Calculated properties

HSE06 hybrid DFT gives GaAl2InPAs3 (Pm) a volume per atom of 23.5 A^3/atom. r2SCAN meta-GGA gives CdZn3O4 (R3m) a volume per atom of 12.8 A^3/atom. DFT (PBEsol) gives Sc2HfN (Immm) (-1.2% biaxial strain in the (001) plane) a volume per atom of 17.2 A^3/atom. MACE-MPA-0 (machine-learned potential) predicts that Mg4ZnSe5 (R-3m) has a volume per atom of 20.5 A^3/atom. TM gives Ti2Ag (I4/mmm) (-0.5% uniaxial strain along [001]) a volume per atom of 16.9 A^3/atom. HSE06 hybrid DFT gives Hf2FePd9 (P-3m1) (remark: not the ground state) a volume per atom of 15.4 A^3/atom. HSE06 hybrid DFT gives Cs3KH4 (Pm-3m) a volume per atom of 30.8 A^3/atom. Stillinger-Weber (force field) predicts that ZnHg3S4 (Amm2) has a volume per atom of 25.9 A^3/atom. DFT (PBEsol) predicts that CdIn2SiN4 (I-42m) (at 15 GPa) has a volume per atom of 12.5 A^3/atom. DFT (PBEsol) predicts that AgPd3AuSn (P1) has a volume per atom of 16.1 A^3/atom. r2SCAN meta-GGA predicts that InAl3Sb4 (Pmm2) has a volume per atom of 30.8 A^3/atom. SevenNet-l3i5 (machine-learned potential) predicts that CaTi2Ir2 (I4/mmm) (at 7.5 GPa) has a volume per atom of 18.7 A^3/atom. DFT (PBEsol) gives MoZnSb (I4mm) a volume per atom of 16.7 A^3/atom. DFT (PBEsol) gives Cs2Ge2O3 (R-3m) a volume per atom of 23.2 A^3/atom. SG4 predicts that Sc2ZrN (Immm) has a volume per atom of 17.8 A^3/atom. optB86b-vdW gives PtCoO2 delafossite (+3% biaxial strain in the (10-10) plane) a volume per atom of 10.7 A^3/atom. DFT (PBEsol) gives HfNi2As2 (P-3m1) a volume per atom of 15.5 A^3/atom. r2SCAN meta-GGA predicts that Mo6AgNi (Pm-3) has a volume per atom of 15.1 A^3/atom. MACE-MPA-0 (machine-learned potential) predicts that Mn5Rh (P-62m) has a volume per atom of 11.6 A^3/atom. HSE12s predicts that Fe2CoGe (C2/m) has a volume per atom of 13.6 A^3/atom. Stillinger-Weber (force field) predicts that CdHg4Se3Te2 (Imm2) has a volume per atom of 30.3 A^3/atom. SevenNet-0 (machine-learned potential) predicts that Li3Te2 (P4mm) has a volume per atom of 23.5 A^3/atom. PET-MAD-S 1.6 (machine-learned potential) gives Ge3As4 (P6_3/m) a volume per atom of 27.1 A^3/atom. DFT (PBEsol) predicts that Sr2CdSb2 (Cmc2_1) has a volume per atom of 32.6 A^3/atom.